{"compound": "SrMg2Zn6 intermetallic", "space_group": "#71", "method": "HSE06", "volume [Å³ per atom]": 21}
{"compound": "beryllium zinc sulfide (Be2Zn5S7)", "space_group": "#160", "system": "+3% biaxial strain in the (0001) plane", "method": "r²SCAN+rVV10", "volume [Å³ per atom]": 19}
{"compound": "Co2InAg3Cu4", "space_group": "Amm2", "method": "r²SCAN", "volume [Å³ per atom]": 14}
{"compound": "ScIn3AlN5", "space_group": "Imm2", "system": "+2% biaxial strain in the (001) plane", "method": "MACE-MPA-0 (machine-learned potential)", "volume [Å³ per atom]": 15}
{"compound": "TiZr6Bi intermetallic", "space_group": "#143", "method": "PBEsol", "volume [Å³ per atom]": 22}
{"compound": "magnesium aluminum silicide (Mg2AlSi2)", "space_group": "#71", "system": "+0.8% uniaxial strain along [010]", "method": "HSE06", "volume [Å³ per atom]": 18}
{"compound": "Ti8AgPdZn2 intermetallic", "space_group": "#139", "method": "r²SCAN", "volume [Å³ per atom]": 16}
{"compound": "FeCo4AgGa2 intermetallic", "space_group": "#123", "method": "MACE-MPA-0 (machine-learned potential)", "volume [Å³ per atom]": 13}